Calculated properties

| compound | functional | cell volume per atom [Å³ per atom] |
|---|---|---|
| Mg₂Ni₃Si Laves phase | DFT-r2SCAN | 13 |